DFT results

When Na4OsO5 (space group I4) is calculated with r2SCAN, the energy above hull is 57 meV/atom, the cohesive energy is 4.22 eV/atom, the density is 4.98 g/cm³ and the formation energy with spin-orbit coupling is -1.557 eV/atom. We ran r2SCAN on BaLaPt10 (space group Pmmm) and found that its formation energy is -0.7 eV/atom. We ran r2SCAN on V4Pt2CN (space group P-3m1) and found that its reflectance (450 nm) is 58 %, its reflectance (550 nm) is 66 %, its reflectance (633 nm) is 67 % and its reflectance (650 nm) is 65 %. When NaScGa2Cl6 (space group P2_1/c) is calculated with r²SCAN+rVV10, the mean Bader charge (Na) is 0.89 e, the mean Bader charge (Sc) is 2.02 e, the mean Bader charge (Ga) is 0.77 e and the mean Bader charge (Cl) is -0.74 e. When Mn3FeP4 (space group Pm) is calculated with r2SCAN, the mean Bader charge (Mn) is 0.69 e, the mean Bader charge (Fe) is 0.45 e and the mean Bader charge (P) is -0.63 e. We ran r2SCAN on Hf2ZrNi4Bi4 (space group I-42m) and found that its quadrupole coupling size (Zr) is 6.16 MHz, its highest NQR line (Zr) is 1.85 MHz, its field gradient Vzz (Ni) is -3.12 ×10²¹ V/m², its field gradient's asymmetry (Ni) is 0.15, its quadrupole coupling size (Ni) is 12.2 MHz and its highest NQR line (Ni) is 6.13 MHz. We ran r2SCAN on Ca2Ni3Ge5 (space group Ibam) and found that its absorption of a small sphere in water (400 to 700 nm) is 18 μm²/μm³ and its absorption of a small sphere in water (700 to 1350 nm) is 6.0 μm²/μm³. When Ba7In3O2 (space group Cmmm) is calculated with r2SCAN, the bulk modulus is 33 GPa. When Li5CuF8 (space group R-3m) is calculated with r2SCAN, the electron mass (in the ab plane) is 5.2 m_e and the electron mass (along c) is 4.8 m_e. When Na3DyCl6 (space group P2_1/c) is calculated with r²SCAN+rVV10, the mean Bader charge (Na) is 0.89 e, the mean Bader charge (Dy) is 2.13 e and the mean Bader charge (Cl) is -0.80 e. When TeOF2 (space group P21) is calculated with r²SCAN shifted to the HSE06 gap, the refractive index at long wavelengths is 1.79, the electronic permittivity is 3.19, the refractive index at 589 nm is 1.82, the birefringence at long wavelengths is 0.017, the birefringence at 589 nm is 0.020 and the Abbe number is 35. We ran r2SCAN on Sc3Mn7B2 (space group R-3m) and found that its resistivity times mean free path along worst axis is 51.7 ×10⁻¹⁶ Ω m².